{"formula": "hydroxylated α-Al₂O₃(0001) surface with 15.3 bridging OH groups per nm²", "case": "surface O atom (bonded to 2 Al, and to Zn of the adsorbate; accepting an H bond from O; 0.1 Å below the adsorbate-free surface's top heavy atom) beside the adsorbed product of the step O-H* + ZnEt2 → O-ZnEt* + C2H6, adsorbate coverage of 0.73 per nm²", "xc": "PBEsol ΔSCF on r²SCAN+rVV10 geometries", "remark": "its lab check passed, but had no case like this; the product may have lower forms", "O 1s core-level binding energy (CLBE, from the surface's pre-adsorption vacuum level, aligned to one measured peak) [eV]": 533.63, "O 1s BE shift from the substrate signal [eV]": -0.71}
{"formula": "(101) face of alpha-cristobalite SiO₂ carrying 4.9 hydroxyls per square nanometre as single silanols", "case": "surface O atom (bonded to H and Si, and to Hf of the adsorbate; 0.1 Å above the adsorbate-free surface's top heavy atom) beside the adsorbed product of the step O-Hf(NEt2)3* + H → O-Hf(NEt2)2(NEtCHMe)* + H2 (earlier: Hf(NEt2)4 binds at O-H and loses NEt2 as HNEt2), adsorbate coverage of 0.61 per nm²", "xc": "HSE06 ΔSCF on r²SCAN+rVV10 geometries", "remark": "its lab check passed, but had no case like this; the product may have lower forms", "O 1s core-level binding energy (CLBE, from the surface's pre-adsorption vacuum level, aligned to one measured peak) [eV]": 538.35, "O 1s BE shift from the substrate signal [eV]": 0.39}
{"formula": "hydroxylated monoclinic ZrO₂ (1̄11) facet with 4.5 μ-OH groups per nm²", "case": "O atom (in HO2; bonded to H and O, and to Zr of the surface; donating an H bond to O) of reacted H2O2 (split into HO2 (on Zr) and H (on O)), adsorbate coverage of 0.75 per nm²", "xc": "HSE06 ΔSCF on r²SCAN+rVV10 geometries", "remark": "its lab check passed, but had no case like this; other products may be lower; less sure, as electrons probably drifted into a level that the hole pulls down", "O 1s core-level binding energy (CLBE, from the surface's pre-adsorption vacuum level, aligned to one measured peak) [eV]": 538.12, "O 1s BE shift from the substrate signal [eV]": 3.48}
{"formula": "bare anatase-phase TiO₂ (101) substrate", "case": "surface O atom (bonded to 2 Ti, and to Hf of the adsorbate; level with the adsorbate-free surface's top heavy atom; one of 2 alike) beside the adsorbed product of the step HfCl4 → HfCl3* + Cl*, adsorbate coverage of 0.86 per nm²", "xc": "PBEsol ΔSCF on r²SCAN+rVV10 geometries", "remark": "its lab check passed, but had no case like this; the product may have lower forms", "O 1s core-level binding energy (CLBE, from the surface's pre-adsorption vacuum level, aligned to one measured peak) [eV]": 535.88, "O 1s BE shift from the substrate signal [eV]": 0.21}
{"formula": "1 ML H(fcc)/Ru(0001)", "case": "O atom (in CH3O; bonded to C, and to 3 Ru of the surface) of reacted HCHO (turned into CH3O (with H from the slab, on Ru)), adsorbate coverage of 0.99 per nm²", "xc": "RPBE ΔSCF on r²SCAN+rVV10 geometries", "remark": "other products may be lower", "O 1s BE (vs. EF, one-point calibration to experiment) [eV]": 531.43}
{"formula": "bare monoclinic HfO2(001)", "case": "surface O atom (bonded to 2 Hf, and to Si of the adsorbate; 0.1 Å above the adsorbate-free surface's top heavy atom) beside reacted SiMe3Cl (split into C3H9Si (on O) and Cl (on Hf)), coverage 0.95 per nm²", "xc": "PBEsol ΔSCF on r²SCAN+rVV10 geometries", "remark": "its lab check passed, but had no case like this; the surface is metastable, as it has a lower form; other products may be lower", "O 1s core-level binding energy (CLBE, from the surface's pre-adsorption vacuum level, aligned to one measured peak) [eV]": 536.79, "O 1s BE shift from the substrate signal [eV]": 0.60}
{"formula": "hydroxylated wurtzite ZnO(0001) (5.6 bridging OH/nm²)", "case": "surface O atom (bonded to Zn, and to Zr of the adsorbate; accepting an H bond from O; 0.5 Å above the adsorbate-free surface's top heavy atom) beside the adsorbed product of the step O-H* + Zr(NMe2)4 → O-Zr(NMe2)3* + HNMe2, adsorbate coverage of 0.92 per nm²", "xc": "HSE06 ΔSCF on r²SCAN+rVV10 geometries", "remark": "its lab check passed, but had no case like this; the slab has an unscreened polarization field; the slab's own field lowers the top's lines by roughly 0.2 eV against the substrate's; the product may have lower forms", "O 1s core-level binding energy (CLBE, from the surface's pre-adsorption vacuum level, aligned to one measured peak) [eV]": 532.40, "O 1s BE shift from the substrate signal [eV]": -0.71}
{"formula": "bare amorphous InGaZnO₄ substrate", "case": "surface O atom (bonded to Ga, and to Mo of the adsorbate; 0.2 Å below the adsorbate-free surface's top heavy atom) beside intact adsorbed MoF6, adsorbate coverage of 0.86 per nm²", "xc": "HSE06 ΔSCF on r²SCAN+rVV10 geometries", "remark": "its lab check passed, but had no case like this; one small patch, and a learned potential made the glass; partly dissociated, with a bond stretched by over 18%; a bond of the surface opens; less sure, as electrons probably drifted into a level that the hole pulls down", "O 1s core-level binding energy (CLBE, from the surface's pre-adsorption vacuum level, aligned to one measured peak) [eV]": 538.29, "O 1s BE shift from the substrate signal [eV]": 2.24}
{"formula": "silicon (100) surface in the 2×1 reconstruction with one hydrogen atom bonded to each dimer atom", "case": "O atom (in O3Ru; bonded to Ru, and to 2 Si of the surface; one of 2 alike) of reacted RuO4 (split into O2Ru (on Si) and 2 × O (on Si)), adsorbate coverage of 0.85 per nm²", "xc": "HSE06 ΔSCF on r²SCAN+rVV10 geometries", "remark": "its lab check passed, but had no case like this; other products may be lower", "O 1s core-level binding energy (CLBE, from the surface's pre-adsorption vacuum level, aligned to one measured peak) [eV]": 536.19}
{"formula": "Ir(111), with a quarter layer of O in fcc hollows (2×2)", "case": "O atom (bonded to C; one of 4 alike) of intact adsorbed Mo(CO)6, coverage 0.98 per nm²", "xc": "r²SCAN ΔSCF on r²SCAN+rVV10 geometries", "remark": "its lab check passed, but had no case like this; partly dissociated, with a bond stretched by over 18%; at best metastable, as a reacted form is lower; a bond of the surface opens", "O 1s BE (vs. EF, one-point calibration to experiment) [eV]": 532.57}
{"formula": "amorphous ZrO2 between TiN(001) electrodes with 5.2 more O per nm²", "case": "O atom (bonded to 2 Ti at 1.88 to 2.13 Å and 2 Zr at 2.31 to 2.68 Å; 1.8 Å into the amorphous ZrO2 from the electrode's outer plane) in a stack", "xc": "PBEsol ΔSCF on r²SCAN geometries", "remark": "atoms' shifts narrowly missed their lab check; one small model of the interface; the oxide's binding energies are probably too high", "O 1s BE (vs. EF, calibrated to one measured line) [eV]": 529.54}
{"formula": "gaseous tetraethoxohafnium (Hf(OEt)4)", "case": "O atom (bonded to C and Hf; one of 4 alike), free molecule", "xc": "r²SCAN ΔSCF on r²SCAN+rVV10 geometries", "remark": "its lab check passed, but lacked some of these elements", "EB(O 1s) (E_vac = 0, calibrated to one experimental line) [eV]": 536.56, "ΔEB(O 1s) relative to O bound to 2 H in H₂O(g) [eV]": -3.34, "initial-state component of the O 1s binding energy shift with respect to O coordinated by 2 H atoms in gaseous H₂O [eV]": -0.88, "screening term in ΔEB(O 1s) relative to O bound to 2 H in H₂O(g) [eV]": -2.46}